Ta [Im-3m, No. 229], cobalt-vacancy complex, at the global minimum of its migration energy profile by RPBE → local moment on the solute 0.0 μB, change in the total moment from the defect 0.0 μB